- Na2PuTiSe4 (space group P2/m): DFT (r2SCAN) band centre from the Fermi level (filled shells, Se 4p) -3.11 eV
- Ni3Cu3Zn2 (space group Pmmm): DFT (r2SCAN) unscreened plasma energy of free electrons 5.31 eV, least unscreened plasma energy over polarisations 4.65 eV, lowest plasmon 10.77 eV, plasmonic quality −ε1/ε2 at 633 nm 0.43, sunlight absorbed by an opaque piece 34 %, daylight through a 10 nm film 24 %